Calculations on La4Cd4SiGe3 (C2) with PET-MAD-S 1.6 (machine-learned potential) yield a ΔE_f of -0.60 eV atom⁻¹. Calculations on Pt2CuAl (P2/m) with MACE-MPA-0 (machine-learned potential) yield a cell volume per atom of 14.5 A^3/atom. Calculations on ZrW3SSe7 (Cm) with rev-vdW-DF2 yield a cell volume per atom of 21.5 A^3/atom. Calculations on Mn3AuN (P-4m2) (ε_biax = +3% in the (110) plane) with r2SCAN yield a strain perpendicular to the (110) plane of -2.098 %. With HSE06, we obtain for La2MnPd3P4 (P-4m2) (remark: not the ground state; doubtful) a lowest zone-centre optic mode frequency (negative when imaginary) of 56.59 cm-1. With HSE06+BSE, we obtain for C2N2S (Cmce) a binding energy of the lowest zero-momentum exciton of 2.545 eV, an excitation energy of the lowest-lying bright excitonic state of 3.975 eV, a reflectance at 589 nm of 7.527 % and an index of refraction at 589 nm of 1.756. Calculations on Na2Se5 (C2/m) (shear strain of +1.5% between the [001] and [010] directions) with r2SCAN yield a median optical excitation energy of 2.714 eV, an energy relative to the unstrained structure of 0.063 meV/atom and a σ_shear of 0.058 GPa. Calculations on Pt2Co3 (P-3m1) with PBEsol yield a computed band gap of 0.00 eV.